## Zr<sub>2</sub>TiCo<sub>3</sub>Cu<sub>6</sub> (Cmcm)
r²SCAN+rVV10 results
theoretical band gap: 0.00 eV

## Ca<sub>3</sub>MoO<sub>6</sub> (C2/m)
PET-OMAD-S (machine-learned potential) results
modulus of rigidity (Hill average): 50.93 GPa
Young's modulus E in the Hill approximation: 134.1 GPa
Poisson's ratio (Voigt–Reuss–Hill average): 0.317
polycrystalline longitudinal sound velocity: 6.859 km/s
transverse elastic wave velocity in the polycrystal: 3.554 km/s
Debye temperature from elastic constants: 505.6 K

## Nb5Sb (Cmmm)
PET-OMat-S (machine-learned potential) results
incompressibility: 163 GPa

## CuBSSe (Cc), at 4 GPa
r2SCAN meta-GGA results
electron effective mass m*: 0.42 mₑ

## C<sub>18</sub>H<sub>12</sub>N<sub>2</sub>Se<sub>2</sub> (P-1)
rVV10 results
average DOS within approximately ±0.4 eV of the Fermi level: 0.059 states/eV per atom

## VF<sub>3</sub> (Pm-3m), spins up-up-down-down
r2SCAN meta-GGA results
average DOS within approximately ±0.4 eV of the Fermi level: 0.637 states/eV per atom
maximum local spin moment: 1.530 Bohr magnetons
energy relative to the ferromagnetically initialized solution: 34.03 meV per V atom

## UPdSb<sub>2</sub> (P4/nmm)
PBEsol+SOC results
magnetic moment per atom: 0.00 Bohr magnetons per atom

## Mn<sub>4</sub>RhPdNi<sub>2</sub> (Cmmm), at 10 GPa
PET-OMat-S (machine-learned potential) results
cell volume per atom: 11.4 Å^3/atom

## Ca<sub>2</sub>Al<sub>2</sub>Te<sub>5</sub> (P-3m1)
rev-vdW-DF2 results
remark: without LO-TO splitting
maximum zone-center phonon frequency (no LO-TO splitting): 389 cm⁻¹

## CdZnSnSe<sub>4</sub> (I-4)
PET-OMat-S (machine-learned potential) results
modulus of rigidity (Hill average): 16.17 GPa
Young's modulus E in the Hill approximation: 40.72 GPa
C<sub>11</sub>: 40.90 GPa
C<sub>12</sub>: 22.04 GPa
C<sub>13</sub>: 21.73 GPa
C<sub>33</sub>: 40.71 GPa

## Ag<sub>3</sub>PS<sub>4</sub> (Pmn2<sub>1</sub>), -3.6% uniaxial strain along [010], other dimensions held
PET-OMat-S+D3(BJ) (machine-learned potential) results
strain energy: 7.799 meV per atom
longitudinal stress in uniaxial tension (+) or compression (−): -3.379 GPa

## Sc<sub>2</sub>O<sub>3</sub> (R-3c)
HSEsol results
theoretical minimum direct energy gap: 6.149 eV
experiment: Sc2O3 (cubic, Ia-3): band gap = 6.0 eV

## In2AgAu3Sn3 (P3m1), on the lattice of In2CuAu3Sn3
r2SCAN meta-GGA results
⟨d<sub>NN</sub>⟩: 2.778 Å
mean Ag-site bond distance (CN = 10): 3.036 Å

## C<sub>3</sub>H<sub>5</sub>N<sub>5</sub> (P2<sub>1</sub>/c), at 1 GPa
rVV10 results
theoretical band gap: 3.31 eV

## Nb<sub>4</sub>VRh<sub>5</sub> (P4/mmm)
r2SCAN meta-GGA results
average DOS within approximately ±0.2 eV of the Fermi level: 0.867 states/eV per atom

## B2 CoFe, +4.5% biaxial strain in the (110) plane
DFT (PBEsol) results
theoretical density: 8.236 g/cc
⟨d<sub>NN</sub>⟩: 2.408 Å
smallest first-neighbour distance of cobalt: 2.408 Å
distance from Co to its farthest first-shell neighbor: 2.533 Å
strain perpendicular to the (110) plane: -3.368 %
experiment: unstrained CoFe (wairauite, Pm-3m): density = 8.2 g/cm³

## Sn<sub>2</sub>Cr<sub>3</sub>Te<sub>8</sub> (C2/m)
r2SCAN meta-GGA results
magnetic moment per atom: 0.63 Bohr magnetons per atom

## Mn3Co2IrSi6 (C2/m)
SevenNet-0 (machine-learned potential) results
cell volume per atom: 11.5 Å^3/atom

## elpasolite Cs<sub>2</sub>NaInBr<sub>6</sub>
PET-MAD-S 1.6+D3(BJ) (machine-learned potential) results
incompressibility: 20 GPa

## Ga<sub>7</sub>Bi<sub>3</sub>As<sub>2</sub>Sb<sub>2</sub> (R3m)
DFT (PBEsol) results
average DOS within approximately ±0.4 eV of the Fermi level: 0.102 states/eV per atom

## Ti<sub>5</sub>Pb (Cmmm)
PET-OMat-S (machine-learned potential) results
cell volume per atom: 18.4 Å^3/atom

## Ti2Co3Ni2Al3 (P4mm), +1.5% uniaxial strain along [100]
DFT (PBEsol) results
c-axis length: 14.75 Å
theoretical density: 6.500 g/cc
⟨d<sub>NN</sub>⟩: 2.485 Å
smallest first-neighbour distance of nickel: 2.474 Å
distance from Ni to its farthest first-shell neighbor: 2.877 Å
⟨ε<sub>⊥</sub>⟩: -0.539 %

## MgInH<sub>5</sub> (Immm)
MS0 results
median energy of optical excitations: 6.228 eV

## Li<sub>2</sub>CaAg<sub>2</sub>P<sub>2</sub> (R-3m), -2.4% biaxial strain in the (10-10) plane
DFT (PBEsol) results
average DOS within approximately ±0.2 eV of the Fermi level: 0.125 states/eV per atom
strain energy: 7.549 meV per atom
mean biaxial stress (tension positive): -2.962 GPa